Calculated properties

tantalum-doped 2H-MoS<sub>2</sub> (P63/mmc) at a doping level of 5.8×10²⁰ atoms/cm³ (3.12% Mo-site substitution), bulk layered crystal, periodic array of neutral dopants, at the undoped r2SCAN+rVV10 lattice; r2SCAN on r2SCAN+rVV10 geometries (remark: the same calculation in HSE06 missed its lab check); SOC correction to m*<sub>opt</sub> for the undoped host with rigid bands filled to the same hole density 0.0 %
Se-doped GaSb (F-43m, 6.25% of Sb sites substituted, 1.1×10²¹ cm⁻³), periodic array of neutral dopants, at the undoped r2SCAN+rVV10 lattice; DFT (r2SCAN) (remark: the same calculation in HSE06 missed its lab check); spin–orbit coupling (SOC) correction to the optical mass for rigid-band filling of the pure host to the same electron density 2 %
Cl-substituted GaN (P63mc, N-site dopant fraction 1.39%, dopant density 6.1×10²⁰ cm⁻³), periodic array of neutral dopants, at the undoped r2SCAN lattice; DFT (r2SCAN) (remark: the same calculation in HSE06 missed its lab check); spin–orbit coupling (SOC) correction to the optical mass for rigid-band filling of the pure host to the same electron density 0.0 %
iodine-doped 2H-MoSe<sub>2</sub> (P63/mmc) at a doping level of 3.2×10²⁰ atoms/cm³ (1% Se-site substitution), bulk layered crystal, periodic array of neutral dopants, at the undoped r2SCAN+rVV10 lattice; r2SCAN on r2SCAN+rVV10 geometries (remark: the same calculation in HSE06 missed its lab check); spin–orbit coupling (SOC) correction to the optical mass for rigid-band filling of the pure host to the same electron density 0.0 %